DFT results

formula; symmetry; system; method; remark; spin-up minus spin-down electron count in the atom's Voronoi cell [electrons]
o-HfO2; Pca2_1, No. 29; (C(O)–Ti(Hf)) defect complex, charge +1, spin 1/2, on the O site with 3 Hf at a mean 2.10 Å, about C1 symmetry, nucleus: Ti with 6 O at 1.92 to 2.20 Å and 1 C at 1.94 Å, part of the defect, 1.94 Å from the atom with the most spin; DD-PBE0 on HSE06 geometries; "this charge is never the stable one; the electron may be partly the host's own"; 0.124
4H-SiC; -; (Cl(C)–P(Si)) defect complex, 4H polytype, charge -1, spin 1/2, on the hexagonal site of C and the quasi-cubic site of Si, about C1 symmetry, nucleus: Si with 3 C at 1.83 to 1.84 Å and 1 Cl at 2.41 Å, with the most spin; r2SCAN on HSE06 geometries; -; 0.297
HfZrO4; Pc; Al on Hf's site next to Ta on Hf's site, polar orthorhombic phase, Hf and Zr in alternate (001) planes, charge +1, spin 1/2, about C1 symmetry, nucleus: Hf with 7 O at 2.05 to 2.27 Å, 3.72 Å from the atom with the most spin; PBEsol on HSE06 geometries; -; -0.001
Si; -; (Bi(Si)–Pt(Si)) defect complex, charge 0, spin 1/2, about Cs symmetry, nucleus: Bi with 3 Si at 2.62 to 2.63 Å and 1 Pt at 2.65 Å, part of the defect, 2.65 Å from the atom with the most spin; PBEsol on HSE06 geometries; the ground state is unsure; 0.101